Computed values

According to r2SCAN, Ni4Au2CuAg2 [C2/m] has a net moment of 0.2 μB per atom.